Simulation summary

The reaction [C2H5O]* + Hf(NMe2)4 → NMe2* + [C2H5O]Hf(NMe2)3 (Hf(NMe2)4 = tetrakis(dimethylamido)hafnium) at a full inhibitor layer of ethanol (bound by EtOH + OH* → C2H5O* + H2O; 4.5 per nm²) on hydroxylated (-111) surface of monoclinic ZrO2, with 4.5 bridging OH groups per nm² (cell footprint 1.33 nm², gas pressure set to 10 Pa) was studied in transition-state theory on r2SCAN+rVV10 (remark: not checked against measurements; from a constrained structure, not a true saddle; with estimated vibrations), where its Arrhenius parameter Ea for the rate constant from the adsorbed state at 250 °C equals 1.29 eV, its log10(A / s⁻¹) for the reaction from the adsorbed state at 250 °C equals 7.1, its log10 of the rate constant from the adsorbed state in s⁻¹ at 250 °C equals -5.4 and its log10 of the reaction probability per impingement at T = 250 °C equals -19.3.
a parallel bilayer of MgCl2 on H-MoTe2 in AbA BcA stacking (stacking listed bottom to top, anions in uppercase, layers strained to a common in-plane lattice constant) was studied in HSE06 on r2SCAN+rVV10 geometries (remark: not checked against measurements), where its computed band gap equals 1.4 eV.
Ta((CH3)3CNH2)N adsorbed on N-terminated ε-TaN(10-11) was studied in r2SCAN+rVV10//rev-vdW-DF2 (remark: the same calculation in rev-vdW-DF2 missed its lab check), where its ΔE_form (ref. Ta(s), CH4(g), NH3(g), H2(g)) equals 0.57 eV.
Within r2SCAN (VASP), Se on Si's site at the triple Shockley stacking fault (5,3) on (0001) in SiC in P63mc (4H polytype, Zhdanov numbers counted towards the Si face, charge 0) (remark: not checked against measurements; a lower structure may be missing) is found to have a segregation energy E_seg from a cubic site in the bulk to the site nearest the stacking-fault plane (negative values indicate attraction) of 0.051 eV and a segregation energy E_seg from the bulk cubic (k) site to the most favourable site near the fault (negative for binding) of -0.032 eV.
An ordered monolayer of the thiol C4H10S (R-SH → RS* + ½ H2, R = butyl) on clean Pt(111) single-crystal surface (5 molecules/nm², 1 per cell) was studied in optB88-vdW on rev-vdW-DF2 geometries (remark: not checked against measurements; noisy by about 0.05 eV), where its substrate work function before coating equals 6.01 eV.
Within ωB97M-V/SMD//B3LYP-D4, the aqueous cleavage of the Si-H bond of SiH2(SiH3)-H (a cluster model of silicon) by OH⁻ (3 further explicit waters, etchant at 1 mol/L, associative path) (remark: this method missed its lab check) is found to have a gas-phase electronic contribution to the activation free energy at 25 °C of -46.1 kJ/mol, an implicit solvation contribution to the free energy barrier at 25 °C of 53.7 kJ/mol, a ZPE contribution to ΔG‡ at 25 °C of 6.8 kJ/mol, a thermal enthalpy part of the Gibbs energy barrier at 25 °C of -3.2 kJ/mol and a contribution of the entropy of activation to ΔG‡ at 25 °C (−TΔS‡) of 53.6 kJ/mol.
Within r2SCAN+rVV10, the reaction HfCp(OMe)3 → Hf(C5H5)(OMe)2* + OMe* (HfCp(OMe)3 = (cyclopentadienyl)trimethoxohafnium) on clean (110) facet of W (1.13 nm² surface unit cell) (remark: not checked against measurements) is found to have a ΔEr for forming the adsorbed products from the non-interacting reactants of -4.01 eV.
hexagonal tantalum disilicide was studied in r2SCAN+rVV10, where its relative change in optimized cell volume vs. vdW-DF2-B86R (rev-vdW-DF2) equals -1.9 %.